| Crystal | Symmetry | Method | Density ρ [g/cm3] | Energy relative to the most stable decomposition products [meV/atom] | Energy of cohesion [eV per atom] | Density of states at the Fermi level [per eV per atom] |
|---|---|---|---|---|---|---|
| UOs3B2 | P6/mmm | r²SCAN | 17.45 | -39 | 7.44 | 0.40 |